First-principles data

YbCoC2 (Amm2), (100) surface, ending in half a plane of Yb over CoC2 by DFT-r2SCAN -> vacuum work function 2.0 eV
Sc2Mn3Ru (C2/m), (110) surface, ending in Sc over Mn2Ru by DFT-r2SCAN -> vacuum work function 2.7 eV
titanium aluminum silicide (Ti$_{6}$AlSi) (P$\bar{6}$m2, no. 187), (10$\bar{1}$1) surface, 2 Ti termination above 2 Ti and TiAl by DFT-r2SCAN -> vacuum work function 3.7 eV
europium bismuth sulfide (Eu$_{2}$BiS$_{4}$) (Pnma, no. 62), (100) surface, Eu termination above S (out of BiS), S and BiS by DFT-r2SCAN -> vacuum work function 4.1 eV
titanium nitride (Ti$_{4}$N$_{3}$) (Cmmm, no. 65), (201) surface, Ti$_{4}$N$_{3}$ termination above Ti$_{4}$N$_{3}$ by DFT-r2SCAN -> vacuum work function 3.0 eV
Cu$_{2}$SiTe$_{3}$ (Cc, no. 9), (11$\bar{1}$) surface, 2 Te termination above CuSi by r2SCAN+rVV10 -> vacuum work function 4.7 eV
V2GeC (P63/mmc), (0001) surface, ending in Ge over V by DFT-r2SCAN -> vacuum work function 5.5 eV
barium strontium bismuth oxide (Ba$_{2}$Sr$_{2}$Bi$_{2}$O) (I4/mmm, no. 139), (100) surface, Ba$_{2}$Sr$_{2}$Bi$_{2}$O termination above Ba$_{2}$Sr$_{2}$Bi$_{2}$O by r2SCAN+rVV10 -> vacuum work function 2.9 eV
V4SiC2 (Cmcm), (001) surface, ending in V over C by DFT-r2SCAN -> vacuum work function 3.4 eV
Co-In compound CoIn$_{3}$ (P4$_{2}$/mnm, no. 136), (100) surface, a half layer of In termination above CoIn$_{2}$ by DFT-r2SCAN -> vacuum work function 4.2 eV
Ba-Sr-Ga-Sn compound Ba$_{4}$SrGa$_{5}$Sn (P$\bar{6}$m2, no. 187), (0001) surface, BaGa termination above 3 Ga by DFT-r2SCAN -> vacuum work function 2.3 eV
La2MgCu2 (P4/mbm), (100) surface, ending in Mg over Cu by DFT-r2SCAN -> vacuum work function 3.4 eV
bismuth nickel tin oxide (BiNi$_{2}$SnO$_{6}$) (R3, no. 146), (10$\bar{1}$1) surface, O termination above Ni, O and O by DFT-r2SCAN -> vacuum work function 7.0 eV
Zr-Pt-Zn compound ZrPtZn$_{5}$ (P4/mmm, no. 123), (100) surface, 3 Zn termination above ZrPtZn$_{2}$ by DFT-r2SCAN -> vacuum work function 3.9 eV
hafnium niobium silicide (Hf$_{2}$NbSi$_{2}$) (P4/mbm, no. 127), (201) surface, Si termination above Hf by DFT-r2SCAN -> vacuum work function 4.3 eV
Zr3Zn3N (Fd-3m), (111) surface, ending in Zn3N over Zn by DFT-r2SCAN -> vacuum work function 4.4 eV
La3SnO3 (C2/m), (001) surface, ending in La over O by DFT-r2SCAN -> vacuum work function 3.0 eV
Ni-Zn-Al compound Ni$_{5}$Zn$_{2}$Al (I4/mmm, no. 139), (001) surface, 2 Zn termination above 2 Ni by DFT-r2SCAN -> vacuum work function 3.8 eV
iridium boride (Ir$_{3}$B$_{2}$) (Imma, no. 74), (011) surface, B (out of IrB) termination above Ir by DFT-r2SCAN -> vacuum work function 5.2 eV
zirconium cobalt nitride (Zr$_{8}$Co$_{2}$N) (C2/m, no. 12), (201) surface, 2 Zr termination above Zr by DFT-r2SCAN -> vacuum work function 4.0 eV
FeB-type YbCu, (001) surface, YbCu termination above YbCu by DFT-r2SCAN -> vacuum work function 2.9 eV
dysprosium copper antimonide (DyCuSb$_{2}$) (P4/nmm, no. 129), (101) surface, Sb termination above CuSb by DFT-r2SCAN -> vacuum work function 4.6 eV
Pt12Si5 (I4/m), (100) surface, ending in Pt over Si by DFT-r2SCAN -> vacuum work function 5.3 eV
Pd-Sn compound Pd$_{3}$Sn$_{4}$ (C2/m, no. 12), (100) surface, Sn termination above Pd by DFT-r2SCAN -> vacuum work function 4.4 eV
Ta-Ru compound TaRu$_{3}$ (P$\bar{6}$m2, no. 187), (0001) surface, Ru termination above Ta by DFT-r2SCAN -> vacuum work function 4.5 eV
lanthanum palladium germanide (LaPd$_{2}$Ge) (Pnma, no. 62), (101) surface, La termination above La and Ge by DFT-r2SCAN -> vacuum work function 2.9 eV
gallium iridium sulfide (GaIrS) (Pmn2$_{1}$, no. 31), (011) surface, S termination above Ir by DFT-r2SCAN -> vacuum work function 5.0 eV
Sr2RhN (P4/mmm), (100) surface, ending in half a plane of Sr over SrRhN by r2SCAN+rVV10 -> vacuum work function 2.6 eV
Fe2MnGe (P4/mmm), (100) surface, ending in FeGe over FeMn by DFT-r2SCAN -> vacuum work function 4.6 eV
samarium bismuth oxide (Sm$_{2}$BiO$_{2}$) (I4/mmm, no. 139), (101) surface, a half layer of Bi termination above O by DFT-r2SCAN -> vacuum work function 3.9 eV
zirconium cobalt germanide (Zr$_{4}$Co$_{4}$Ge$_{7}$) (I4/mmm, no. 139), (101) surface, a half layer of Zr$_{2}$Ge$_{2}$ termination above 2 Co by DFT-r2SCAN -> vacuum work function 4.0 eV
strontium rhodium gallium antimonide (Sr$_{2}$Rh$_{4}$GaSb$_{3}$) (P$\bar{4}$m2, no. 115), (001) surface, a half layer of Sr termination above Rh by DFT-r2SCAN -> vacuum work function 2.6 eV